Simulation summary

- Y$_2$ZrNi$_4$Si$_6$ in I4/mmm: PBE largest single-site spin moment (m$_{max}$) 0.000 μ_B
- Ag2CrGeO5 in P4/nmm: PBE+U largest single-site spin moment (m$_{max}$) 2.740 μ_B